Calculated properties

Formula & Symmetry & Case & Method & Remark & Ionization potential [eV] \\
\hline
ordered SnS$_{1.75}$Se$_{0.25}$ & Cm & atomically thin sheet, layer count 2 & PBE+D3 & doubtful & 6.67 \\
ordered Sn$_{0.5}$Ge$_{0.5}$Sb$_{2}$Te$_{4}$ & C2/m & atomically thin sheet, layer count 2 & HSE06@PBE & - & 4.66 \\
PbSn$_{4}$Te$_{5}$(110) & I4/mmm & 6.4 Å thick film & HSE & - & 4.29 \\
AlIn$_{4}$GaSe$_{6}$ & - & atomically thin sheet & GGA-PBE & doubtful & 5.87 \\